Cl/ZrN(100) with 14.3 Cl atoms nm⁻² adsorbed on the originally clean surface, 0.84 nm² slab cell | r2SCAN+rVV10 (remark: a rebuilt layer, which a real surface needn't reach; its electronic state is in doubt; the slab may be too thin; this coverage is unstable against its neighbours, or a lower structure was missed) | pre-modification mean Bader charge of surface Zr that becomes bonded to 2 added Cl: 1.99 e | mean QTAIM (Bader) atomic charge of surface Zr in the modified surface, 2 added Cl attached: 2.36 e | average initial length of the Zr–N back bonds left unbroken by the modification, for surface Zr atoms that bond to 2 added Cl: 2.268 Å | final mean length of surviving Zr–N back bonds at surface Zr coordinated by 2 added Cl: 2.329 Å
O-covered 4H-SiC(11-20) (bare starting surface, 7.5 O nm⁻²), 1.07 nm² slab cell | r2SCAN+rVV10 (remark: a rebuilt layer, which a real surface needn't reach) | mean Bader charge on the unmodified surface, lifted Si bonded to 3 added O: 2.75 e | post-modification mean Bader charge, lifted surface Si bonded to 3 added O: 3.23 e | average length of the intact Si–C back bonds before surface modification (lifted surface Si bonded to 3 added O): 1.749 Å | average length of the intact Si–C back bonds after surface modification (lifted surface Si bonded to 3 added O): 1.860 Å
initially bare α-MoO3(010), after replacing 0.8 O per nm² by S, 1.29 nm² slab cell | r2SCAN+rVV10 (remark: the slab may be too thin) | pre-modification mean Bader charge of surface Mo that becomes bonded to 1 added S: 2.80 e | mean QTAIM (Bader) atomic charge of surface Mo in the modified surface, 1 added S attached: 2.46 e | average initial length of the Mo–O back bonds left unbroken by the modification, for surface Mo atoms that bond to 1 added S: 1.952 Å | final mean length of surviving Mo–O back bonds at surface Mo coordinated by 1 added S: 1.952 Å
F-terminated Si(111) (one F per top Si atom) with 10.4 F per nm² additionally adsorbed, 1.15 nm² slab cell | r2SCAN+rVV10 (remark: a rebuilt layer, which a real surface needn't reach) | pre-modification mean Bader charge of surface Si that becomes bonded to 1 added F: 0.00 e | mean QTAIM (Bader) atomic charge of surface Si in the modified surface, 1 added F attached: 0.86 e | average backbond length to Si before the modification for surface Si bound to 1 of the added F (intact backbonds only): 2.348 Å | average length of the unbroken Si–Si back bonds after surface modification, for surface Si atoms with 1 added F attached: 2.375 Å
β-Si3N4(0001) bearing 6.0 OH and 6.0 NH per nm², following the adsorption of 4.0 HF per nm², 1.50 nm² slab cell | r2SCAN+rVV10 (remark: a rebuilt layer, which a real surface needn't reach; the starting surface has a lower form) | pre-modification mean Bader charge of surface N that becomes bonded to 1 added H: -2.40 e | mean QTAIM (Bader) atomic charge of surface N in the modified surface, 1 added H attached: -1.99 e | average initial length of the N–Si back bonds left unbroken by the modification, for surface N atoms that bond to 1 added H: 1.716 Å | final mean length of surviving N–Si back bonds at surface N coordinated by 1 added H: 1.715 Å
HBr/GeO2(110) (rutile, 1.9 molecules nm⁻² adsorbed on the clean surface), 1.07 nm² slab cell | r2SCAN+rVV10 (remark: sensitive to the slab's thickness) | pre-modification mean Bader charge of surface O that becomes bonded to 1 added H: -1.23 e | mean QTAIM (Bader) atomic charge of surface O in the modified surface, 1 added H attached: -1.25 e | average initial length of the O–Ge back bonds left unbroken by the modification, for surface O atoms that bond to 1 added H: 1.787 Å | final mean length of surviving O–Ge back bonds at surface O coordinated by 1 added H: 1.920 Å
H-terminated Ge(110) (one H per top Ge atom) with 2.2 HCl per nm² adsorbed, 1.36 nm² slab cell | r2SCAN+rVV10 (remark: a rebuilt layer, which a real surface needn't reach) | mean Bader charge on the unmodified surface, lifted Ge bonded to 1 added H: 0.31 e | post-modification mean Bader charge, lifted surface Ge bonded to 1 added H: 1.00 e | Ge–Ge distance prior to modification, averaged over the intact back bonds of a lifted surface Ge that ends up bound to 1 added H: 2.432 Å | post-modification mean bond distance of intact back bonds to Ge for lifted surface Ge coordinated by 1 added H: 2.408 Å
originally bare (0001) face of alpha-Al2O3 with 5.1 oxygen atoms removed per square nanometer and 2 Br put in place of each, 1.37 nm² slab cell | r2SCAN+rVV10 (remark: a rebuilt layer, which a real surface needn't reach) | pre-modification mean Bader charge of surface Al that becomes bonded to 1 added Br: 2.58 e | average initial length of the Al–O back bonds left unbroken by the modification, for surface Al atoms that bond to 1 added Br: 1.833 Å | final mean length of surviving Al–O back bonds at surface Al coordinated by 1 added Br: 1.853 Å